{"compound": "CsCl-type AgZn", "system": "+2% uniaxial deformation along [111]", "method": "LDA", "density of states within about 0.2 eV of the Fermi level [states/eV per atom]": 0.238, "mean Fermi velocity [10⁵ m/s]": 14.65, "energy relative to the unstrained cell [meV/atom]": 3.252, "uniaxial stress, positive in tension [GPa]": 3.618}
{"compound": "tetragonal SrMgVO₄", "space_group": "No. 107", "system": "P = 15 GPa", "method": "PBEsol", "magnetic moment [μB/atom]": 0.11}
{"compound": "CuPt-ordered Ga₀.₅Al₀.₅As", "method": "r2SCAN", "volume [Å³/atom]": 22.9}
{"compound": "monoclinic FeCo₂NiB₂", "space_group": "No. 8", "system": "sheared by +3.6% between the [010] and [100] axes", "method": "r2SCAN", "theoretical band gap [eV]": 0.00}
{"compound": "EuNdCo17", "space_group": "R3m", "method": "PBE+U", "volume [Å³/atom]": 13.0}
{"compound": "RuPtNi2Ge4", "space_group": "Pm", "method": "PBE", "density of states within about 0.2 eV of the Fermi level [states/eV per atom]": 0.304}
{"compound": "tungsten disulfide", "system": "2D sheet, -1.5% in-plane biaxial strain", "method": "PBE", "theoretical smallest direct gap [eV]": 2.099}
{"compound": "orthorhombic barium monosilicide", "space_group": "No. 63", "system": "-3% (001) biaxial strain", "method": "SevenNet-0 (machine-learned potential)", "energy relative to the unstrained cell [meV/atom]": 7.504, "mean in-plane stress, positive in tension [GPa]": -1.328}